First-principles data

| crystal | system | functional | remark | electron-impact total ionization cross section (TICS) at 50 eV [Å²] | electron-impact total ionization cross section (TICS) at 70 eV [Å²] | electron-impact total ionization cross section (TICS) at 100 eV [Å²] | electron-impact total ionization cross section (TICS) at 200 eV [Å²] | electron-impact total ionization cross section (TICS) at 500 eV [Å²] | electron-impact total ionization cross section (TICS) at 1000 eV [Å²] |
|---|---|---|---|---|---|---|---|---|---|
| gaseous TaO(OH) | name: hydroxooxotantalum | binary-encounter-Bethe (BEB) theory on G0W0 levels//ωB97X-D3(BJ) | not checked against measurements; spin-contaminated | 8.54 | 8.98 | 8.79 | 7.15 | 4.32 | 2.65 |
| gaseous Mo(NtBu)H | name: (tert-butylimido)hydridomolybdenum | binary-encounter-Bethe (BEB) theory on G0W0 levels//ωB97X-D3(BJ) | not checked against measurements | 19.8 | 20.6 | 19.9 | 15.6 | 9.10 | 5.50 |
| gaseous BH2(NH3) | name: amminedihydridoboron | binary-encounter-Bethe (BEB) theory on G0W0 levels//ωB97X-D3(BJ) | not checked against measurements | 6.94 | 7.02 | 6.59 | 5.00 | 2.85 | 1.71 |
| gaseous BMe(NEt2) | name: (diethylamido)(methyl)boron | binary-encounter-Bethe (BEB) theory on G0W0 levels//ωB97X-D3(BJ) | not checked against measurements | 18.6 | 19.5 | 18.9 | 14.8 | 8.60 | 5.19 |
| gaseous Co(acac)(CO) | name: (acetylacetonato)(carbonyl)cobalt | binary-encounter-Bethe (BEB) theory on Hartree-Fock orbitals with an ωB97M-V threshold | not checked against measurements | 16.4 | 18.4 | 18.9 | 16.3 | 10.4 | 6.52 |
| gaseous Sr(allyl)2 | name: bis(allyl)strontium | binary-encounter-Bethe (BEB) theory on G0W0 levels//ωB97X-D3(BJ) | not checked against measurements | 20.9 | 21.2 | 20.0 | 15.2 | 8.66 | 5.18 |
| gaseous MoS | name: molybdenum monosulfide | binary-encounter-Bethe (BEB) theory on G0W0 levels//ωB97X-D3(BJ) | not checked against measurements | 11.2 | 11.1 | 10.3 | 7.77 | 4.40 | 2.62 |
| gaseous Ni(CO)2(py) | name: dicarbonyl(pyridine)nickel | binary-encounter-Bethe (BEB) theory on G0W0 levels//ωB97X-D3(BJ) | not checked against measurements | 21.8 | 23.8 | 24.1 | 20.6 | 13.1 | 8.22 |
| gaseous CrCp(NH2) | name: amido(cyclopentadienyl)chromium | binary-encounter-Bethe (BEB) theory on G0W0 levels//ωB97X-D3(BJ) | not checked against measurements | 18.3 | 19.4 | 19.0 | 15.3 | 9.18 | 5.62 |
| gaseous GaMe(NMe2)2 | name: bis(dimethylamido)(methyl)gallium | binary-encounter-Bethe (BEB) theory on G0W0 levels//ωB97X-D3(BJ) | not checked against measurements | 22.6 | 23.9 | 23.3 | 18.6 | 11.2 | 6.87 |
| gaseous Ge(NH2) | name: amidogermanium | binary-encounter-Bethe (BEB) theory on G0W0 levels//ωB97X-D3(BJ) | not checked against measurements | 7.10 | 7.06 | 6.55 | 4.88 | 2.74 | 1.63 |
| gaseous HfCl(NMe2)2 | name: chlorobis(dimethylamido)hafnium | binary-encounter-Bethe (BEB) theory on G0W0 levels//ωB97X-D3(BJ) | not checked against measurements | 25.0 | 26.1 | 25.1 | 19.6 | 11.4 | 6.85 |
| gaseous Ge(OEt) | name: ethoxogermanium | binary-encounter-Bethe (BEB) theory on G0W0 levels//ωB97X-D3(BJ) | not checked against measurements | 11.2 | 11.6 | 11.1 | 8.65 | 5.02 | 3.02 |
| gaseous In(NEtMe)2 | name: bis(ethylmethylamido)indium | binary-encounter-Bethe (BEB) theory on G0W0 levels//ωB97X-D3(BJ) | not checked against measurements | 27.3 | 28.7 | 27.8 | 22.1 | 13.0 | 7.94 |
| gaseous AlMe(NHMe) | name: methyl(methylamido)aluminium | binary-encounter-Bethe (BEB) theory on G0W0 levels//ωB97X-D3(BJ) | not checked against measurements | 12.3 | 12.6 | 12.0 | 9.19 | 5.25 | 3.15 |
| gaseous CrCp | name: (cyclopentadienyl)chromium | binary-encounter-Bethe (BEB) theory on G0W0 levels//ωB97X-D3(BJ) | not checked against measurements | 17.2 | 18.0 | 17.5 | 14.1 | 8.44 | 5.17 |
| gaseous Co(iPr-amd) | name: (N,N'-diisopropylacetamidinato)cobalt | binary-encounter-Bethe (BEB) theory on G0W0 levels//ωB97X-D3(BJ) | not checked against measurements | 31.3 | 33.3 | 32.7 | 26.7 | 16.2 | 9.99 |